Calculated properties

Q: What does BLYP give for zinc-blende BP (space group F-43m)?
A: The average high-frequency dielectric constant is 8.811, the mean long-wavelength refractive index is 2.968 and the birefringence Δn (ne − no) is 0.000.
Measurements on it find an electronic permittivity of 8.2 (zinc-blende) and a refractive index of 3.26 (at 514.5 nm, 298 K, Brewster angle).

Q: What does PBEsol+DMFT give for Mo₂O₃ (space group R3̄c, No. 167) (+1% uniaxial strain along [11-20])?
A: The maximum dynamically screened moment of a d shell in the paramagnetic state is 0.073 μB, the maximum equal-time d-shell moment is 1.628 μB and the quasiparticle mass enhancement is 1.143.

Q: What does DFT-r2SCAN give for TaRuAs (space group F-43m)?
A: The formation enthalpy is -0.52 eV atom⁻¹.

Task: estimate the DFT-r2SCAN result for Si3GeSn2 (space group I-4m2).
Answer: mean atomic volume 25.2 Å3/atom

Q: What does WC give for YScLi₂Se₄ (space group P2/m, No. 10)?
A: The theoretical bandgap energy is 1.17 eV.

Q: What does DFT-HSE06 give for Al₂GaInN₄ (space group P4̄2m, No. 111) (+0.8% biaxial strain in the (110) plane)?
A: The theoretical minimum direct band gap is 3.005 eV.

Q: What does DFT-r2SCAN give for MoCoN₂ (space group P6₃/mmc, No. 194) (on the lattice of CdMoN2)?
A: The mean NN distance is 2.211 Å and the average Co-site bond length (6 nearest neighbors) is 2.368 Å.

Q: What does DFT-r2SCAN give for WNbCN (space group Pmn2₁, No. 31)?
A: The mean atomic volume is 10.7 Å3/atom.

Task: estimate the DFT-r2SCAN result for Ga₃AuBa (space group I4mm, No. 107).
Answer: electronic DOS in a window of about ±0.2 eV centered on the Fermi energy 0.395 states/eV per atom

Task: estimate the DFT-PBEsol result for Nb6IrPd (space group I4/mmm).
Answer: elastic stiffness coefficient c33 316.0 GPa, elastic stiffness coefficient c44 54.10 GPa, Poisson's ratio (Voigt–Reuss–Hill average) 0.397, polycrystalline longitudinal elastic wave velocity vl 5.075 km s⁻¹, S-wave velocity of the polycrystalline material 2.099 km s⁻¹ and θD^el 276.5 K

Q: What does DFT-PBEsol give for Bi₂HfBa (space group R3̄m, No. 166) (-2% biaxial strain in the (0001) plane) (remark: without LO-TO splitting)?
A: The top zone-centre optical mode is 131 cm-1.

Task: estimate the SevenNet-l3i5 (machine-learned potential) result for Co₃Mn (space group R3̄m, No. 166).
Answer: elastic stiffness coefficient c44 85.73 GPa, Poisson's ratio (Voigt–Reuss–Hill average) 0.369, polycrystalline longitudinal elastic wave velocity vl 7.377 km s⁻¹, S-wave velocity of the polycrystalline material 3.358 km s⁻¹ and θD^el 518.8 K

Task: estimate the DFT-HSE06 result for L10 GaTi.
Answer: mean atomic volume 15.5 Å3/atom

Task: estimate the vdW-DF2 result for spinel Al₂CdO₄.
Answer: mean atomic volume 11.6 Å3/atom

Task: estimate the DFT-r2SCAN result for Au₃PS₄ (space group I4̄2m, No. 121).
Answer: electronic DOS in a window of about ±0.2 eV centered on the Fermi energy 0.034 states/eV per atom

Q: What does BLYP give for Ca2AuAg (space group P4/mmm)?
A: The formation enthalpy is -0.75 eV atom⁻¹.

Q: What does DFT-r2SCAN give for Zn₂Be₂TeSe₃ (space group C2, No. 5)?
A: The mean atomic volume is 21.1 Å3/atom.

Q: What does DFT-r2SCAN give for InGeSb (space group R3̄m, No. 166)?
A: The theoretical bandgap energy is 0.00 eV.

Task: estimate the DFT-PBEsol result for HfNi5 (space group Cmmm) (+3% biaxial strain in the (100) plane) (remark: doubtful: the average over energy may be far from the value at the Fermi level itself, and can even change the other way).
Answer: electronic DOS in a window of about ±0.2 eV centered on the Fermi energy 1.045 states/eV per atom

Task: estimate the DFT-HSE06 result for V₆Pb₂BaO₁₈ (space group C2, No. 5) (remark: without LO-TO splitting).
Answer: top zone-centre optical mode 1022 cm-1

Task: estimate the DFT-PBEsol result for Al₄YMg (space group P3̄m1, No. 164).
Answer: mean atomic volume 19.1 Å3/atom

Q: What does DFT-HSE06 give for Ti₂TaC₃ (space group P4/nmm, No. 129)?
A: The theoretical bandgap energy is 0.00 eV.

Task: estimate the DFT-HSE06 result for AuKRbAs (space group Ama2, No. 40).
Answer: mean atomic volume 32.0 Å3/atom

Task: estimate the PBEsol+DMFT result for TiSc₄O₄ (space group I4/m, No. 87).
Answer: maximum dynamically screened moment of a d shell in the paramagnetic state 0.388 μB, maximum equal-time d-shell moment 1.585 μB and quasiparticle mass enhancement 1.170

Q: What does BEEF-vdW give for HfBi₂CaO₆ (space group R3, No. 146) (-2.4% biaxial strain in the (0001) plane)?
A: The strain energy per atom is 12.44 meV atom⁻¹ and the avg. in-plane stress (+ = tension) is -5.303 GPa.

Q: What does HSE12 give for TaZrSi (space group I4/mmm, No. 139)?
A: The bulk modulus is 172 GPa.

Q: What does WC give for GaPdMg (space group I4mm, No. 107)?
A: The electronic DOS in a window of about ±0.2 eV centered on the Fermi energy is 0.283 states/eV per atom and the mean magnitude of the group velocity on the Fermi surface is 8.596 10⁵ m/s.

Task: estimate the DFT-PBEsol result for Au2Cu2SnSb (space group I4mm).
Answer: lowest optical phonon frequency at Γ (imaginary shown as negative) 26.63 cm-1

Task: estimate the DFT-PBEsol result for GaPtLa₂ (space group P4/mmm, No. 123).
Answer: bulk modulus 73 GPa

Q: What does DD-RSH-CAM give for Zn₃Hg₂S₄Se (space group Imm2, No. 44)?
A: The theoretical minimum direct band gap is 1.796 eV.

Q: What does DFT-HSE06 give for Ru₄Sr₂Si₃Ge (space group Amm2, No. 38) (at 5 GPa)?
A: The theoretical bandgap energy is 0.00 eV.

Q: What does DFT-HSE06 give for AlPtF₆ (space group C2/m, No. 12) (on the lattice of PtInF6)?
A: The theoretical bandgap energy is 0.00 eV.